Compound, Symmetry, Method, Result
monoclinic NiRuGe, No. 8, r²SCAN, N(EF) 0.65 per eV per atom
triclinic C₁₉H₁₂ClF₃O₃, No. 2, r²SCAN+rVV10, mh at 8° to [100] 2.3 mₑ; hole effective mass at 10° from the normal to the ac plane 11 mₑ